crystal & space group & case & functional & remark & result & experiment \\
\hline
CdNa$_{2}$Se$_{2}$ (010) surface & Ibam, #72 & - & r2SCAN+rVV10 & - & ionization potential 5.08 eV & - \\
LiZn$_{7}$V$_{7}$O$_{28}$S & P1, #1 & - & r2SCANh & - & calculated band gap 3.79 eV & - \\
wolframite-type manganese(II) tungstate & - & - & a search for hops corrected in HSE06 (with a learned potential, which alone relaxed some or all structures) & here with no correction for the supercell's size & migration barrier for interstitial H along the easiest path, by HSE06 0.7 eV & - \\
NiVB$_{3}$ (010) surface & Cmcm, #63 & treated as non-magnetic & DFT-PBEsol & - & work function 5.21 eV & - \\
BiLa$_{3}$Se$_{3}$ & R3c, #161 & elements: metals & r2SCAN+rVV10 & - & energy of the cheapest swap of two unlike atoms 6.00 eV & - \\
GeSe & Cc & (011) surface & r2SCAN+rVV10 & - & surface energy 0.42 J/m2 & - \\
As2O5 & Pnma & - & hybrid DFT (HSE06) & - & calculated least direct gap 2.95 eV; calculated band gap with spin-orbit coupling 2.95 eV; density 4.74 g/cm³; energy above competing phases 66 meV/atom & As2O5 (amorphous): density 4.32 g/cm³ (298 K) \\
VNbTa$_{6}$P$_{8}$ & Cmm2, #35 & - & DFT (r2SCAN) & - & density 9.89 g/cm³; energy above competing phases 21 meV/atom; cohesive energy 6.37 eV/atom; states at Fermi level 0.05 per eV per atom & - \\
Hg$_{2}$Ag$_{2}$SiSe$_{3}$S$_{2}$ & P2$_{1}$, #4 & - & G0W0@r2SCAN (with r2SCAN's spin-orbit coupling added) & - & calculated least direct gap by G0W0 with spin-orbit coupling 1.36 eV; calculated excess of the least direct gap over the band gap by G0W0 with spin-orbit coupling 0.00 eV & - \\
Al$_{2}$Sr$_{3}$Si$_{3}$O$_{12}$ & Ia$\bar{3}$d, #230 & - & DFT (r2SCAN) & - & hole self-trapping energy 0.85 eV; depth of the self-trapped hole's level 2.31 eV & - \\
NbCoGe & F-43m & elements: metals & DFT (r2SCAN) & - & energy of the cheapest swap of two unlike atoms 5.15 eV & - \\
BiP$_{9}$ & P2$_{1}$/m, #11 & - & hybrid DFT (HSE06) & - & calculated least direct gap 2.14 eV; calculated band gap with spin-orbit coupling 1.91 eV; density 3.01 g/cm³ & - \\